Calculated properties

Ge3STe2 (space group Cm), (010) surface, 6.1 Å film
functional: HSE06 hybrid DFT
ionization energy: 4.94 eV

stishovite (SiO2) (space group P42/mnm), (110) face, d_slab = 5.9 Å
functional: HSE06@PBE
ionization energy: 9.50 eV
experimental value: SiO2 (amorphous): ionisation energy 9.4 eV

BaPb3 (space group R-3m), (0001) face, d_slab = 14.3 Å
functional: DFT (PBEsol)
surface energy per unit area: 0.43 J m⁻²

TaTiSi2 (space group Cmmm), (100) face, d_slab = 7.1 Å
functional: DFT (PBE)
E_vac − E_F: 4.08 eV